Computed values

Q: What does r2SCAN give for rhombohedral BaGeF [R-3m]?
A: The average Bader volume per Ba atom is 26.3 Å^3, the average Bader volume per Ge atom is 28.8 Å^3 and the average Bader volume per F atom is 16.4 Å^3.

Task: estimate the r²SCAN+rVV10 result for tetragonal Fr2Ag2TiS4 [P4_2/mcm].
Answer: average Bader volume per Fr atom 39.1 Å^3, average Bader volume per Ag atom 21.9 Å^3, average Bader volume per Ti atom 9.8 Å^3 and average Bader volume per S atom 30.2 Å^3

Q: What does r2SCAN give for Na2U2SiO8F2 [I41/amd]?
A: The average Bader volume per Na atom is 9.5 Å^3, the average Bader volume per U atom is 14.1 Å^3, the average Bader volume per Si atom is 2.8 Å^3, the average Bader volume per O atom is 17.4 Å^3 and the average Bader volume per F atom is 16.9 Å^3.

Q: What does r2SCAN give for orthorhombic Ba2Pd5As3 [Ibam]?
A: The average Bader volume per Ba atom is 24.3 Å^3, the average Bader volume per Pd atom is 20.4 Å^3 and the average Bader volume per As atom is 20.5 Å^3.

Q: What does r²SCAN+rVV10 give for orthorhombic SnGe5Te7 [Cmc2_1]?
A: The average Bader volume per Sn atom is 26.3 Å^3, the average Bader volume per Ge atom is 19.7 Å^3 and the average Bader volume per Te atom is 33.9 Å^3.

Task: estimate the r2SCAN result for rhombohedral Li3BaFeN3 [R-3].
Answer: average Bader volume per Li atom 3.2 Å^3, average Bader volume per Ba atom 24.2 Å^3, average Bader volume per Fe atom 13.4 Å^3 and average Bader volume per N atom 18.8 Å^3

Task: estimate the r2SCAN result for Ba2Mg3Cu2 [C2/m].
Answer: average Bader volume per Ba atom 32.7 Å^3, average Bader volume per Mg atom 16.5 Å^3 and average Bader volume per Cu atom 39.7 Å^3

Task: estimate the r2SCAN result for rhombohedral CaRh6Se8 [R-3].
Answer: average Bader volume per Ca atom 14.2 Å^3, average Bader volume per Rh atom 15.9 Å^3 and average Bader volume per Se atom 23.4 Å^3

Q: What does r²SCAN+rVV10 give for C19H15N3O [P-1]?
A: The average Bader volume per C atom is 9.4 Å^3, the average Bader volume per H atom is 6.4 Å^3, the average Bader volume per O atom is 15.0 Å^3 and the average Bader volume per N atom is 18.6 Å^3.

Task: estimate the r2SCAN result for hexagonal Zr6Sn2Si [P-62m].
Answer: average Bader volume per Zr atom 18.3 Å^3, average Bader volume per Sn atom 31.3 Å^3 and average Bader volume per Si atom 25.1 Å^3

Task: estimate the r2SCAN result for Ca3BN3 [P4/mmm].
Answer: average Bader volume per Ca atom 12.9 Å^3, average Bader volume per B atom 3.7 Å^3 and average Bader volume per N atom 19.9 Å^3

Q: What does r2SCAN give for orthorhombic Sc2GaP [Cmcm]?
A: The average Bader volume per Sc atom is 11.6 Å^3, the average Bader volume per Ga atom is 25.6 Å^3 and the average Bader volume per P atom is 29.1 Å^3.

Q: What does r2SCAN give for Ca2MgTeO6 [C2/m]?
A: The average Bader volume per Ca atom is 11.8 Å^3, the average Bader volume per Mg atom is 4.5 Å^3, the average Bader volume per Te atom is 8.1 Å^3 and the average Bader volume per O atom is 13.5 Å^3.

Q: What does r2SCAN give for perovskite-type EuRh3B?
A: The average Bader volume per Eu atom is 15.8 Å^3, the average Bader volume per Rh atom is 17.4 Å^3 and the average Bader volume per B atom is 6.9 Å^3.

Task: estimate the r²SCAN+rVV10 result for monoclinic SrSb3Te6 [P2_1/m].
Answer: average Bader volume per Sr atom 19.8 Å^3, average Bader volume per Sb atom 26.1 Å^3 and average Bader volume per Te atom 40.8 Å^3

Task: estimate the r2SCAN result for Ca2La3Ir2 [C2/m].
Answer: average Bader volume per Ca atom 18.5 Å^3, average Bader volume per La atom 32.4 Å^3 and average Bader volume per Ir atom 39.6 Å^3

Task: estimate the r2SCAN result for CuZrSnS4 [Imma].
Answer: average Bader volume per Cu atom 14.8 Å^3, average Bader volume per Zr atom 12.7 Å^3, average Bader volume per Sn atom 16.7 Å^3 and average Bader volume per S atom 25.9 Å^3

Q: What does r2SCAN give for NiAs-type nickel monotelluride [P6_3/mmc]?
A: The average Bader volume per Ni atom is 12.3 Å^3 and the average Bader volume per Te atom is 24.7 Å^3.

Q: What does r2SCAN give for Sc3Pd2Ag3 [P-62m]?
A: The average Bader volume per Sc atom is 11.2 Å^3, the average Bader volume per Pd atom is 23.3 Å^3 and the average Bader volume per Ag atom is 23.3 Å^3.

Task: estimate the r2SCAN result for hexagonal CaPd6Bi4 [P-6m2].
Answer: average Bader volume per Ca atom 15.5 Å^3, average Bader volume per Pd atom 20.2 Å^3 and average Bader volume per Bi atom 24.5 Å^3

Task: estimate the r2SCAN result for hexagonal TiAu3Al2 [P6_3/mmc].
Answer: average Bader volume per Ti atom 11.3 Å^3, average Bader volume per Au atom 24.3 Å^3 and average Bader volume per Al atom 8.0 Å^3

Task: estimate the r²SCAN+U result for triclinic BaCo2SbF8 [P-1].
Answer: average Bader volume per Ba atom 24.8 Å^3, average Bader volume per Co atom 12.9 Å^3, average Bader volume per Sb atom 15.5 Å^3 and average Bader volume per F atom 14.7 Å^3

Task: estimate the r2SCAN result for hexagonal YRh6Si4 [P-6m2].
Answer: average Bader volume per Y atom 14.1 Å^3, average Bader volume per Rh atom 16.7 Å^3 and average Bader volume per Si atom 10.9 Å^3

Q: What does r2SCAN give for orthorhombic Sr3ZnAl4 [Pmmn]?
A: The average Bader volume per Sr atom is 22.7 Å^3, the average Bader volume per Zn atom is 28.0 Å^3 and the average Bader volume per Al atom is 32.1 Å^3.

Task: estimate the r2SCAN result for BiGaCrO6 [P42nm].
Answer: average Bader volume per Bi atom 12.5 Å^3, average Bader volume per Ga atom 7.0 Å^3, average Bader volume per Cr atom 6.8 Å^3 and average Bader volume per O atom 12.0 Å^3

Q: What does r2SCAN give for tetragonal MgIrIn [P4_2/mmc]?
A: The average Bader volume per Mg atom is 6.7 Å^3, the average Bader volume per Ir atom is 30.1 Å^3 and the average Bader volume per In atom is 24.5 Å^3.

Task: estimate the r2SCAN result for rhombohedral LaRh4O8 [R-3m].
Answer: average Bader volume per La atom 20.1 Å^3, average Bader volume per Rh atom 12.1 Å^3 and average Bader volume per O atom 13.3 Å^3

Task: estimate the r2SCAN result for rhombohedral rubidium chlorate [R3m].
Answer: average Bader volume per Rb atom 26.1 Å^3, average Bader volume per Cl atom 11.1 Å^3 and average Bader volume per O atom 16.4 Å^3

Task: estimate the r2SCAN result for tetragonal Sr2ScCrAsO3 [P4/nmm].
Answer: average Bader volume per Sr atom 17.3 Å^3, average Bader volume per Sc atom 8.6 Å^3, average Bader volume per Cr atom 14.0 Å^3, average Bader volume per As atom 29.8 Å^3 and average Bader volume per O atom 15.4 Å^3

Q: What does r2SCAN give for monoclinic Ca2InSn [P2_1/m]?
A: The average Bader volume per Ca atom is 16.5 Å^3, the average Bader volume per In atom is 43.2 Å^3 and the average Bader volume per Sn atom is 47.0 Å^3.

Task: estimate the r2SCAN result for tetragonal TiIr4Zn2Sn [P4/mmm].
Answer: average Bader volume per Ti atom 8.5 Å^3, average Bader volume per Ir atom 18.8 Å^3, average Bader volume per Zn atom 10.1 Å^3 and average Bader volume per Sn atom 13.4 Å^3

Q: What does r2SCAN give for Sr2VN3 [Cmcm]?
A: The average Bader volume per Sr atom is 18.6 Å^3, the average Bader volume per V atom is 8.1 Å^3 and the average Bader volume per N atom is 18.6 Å^3.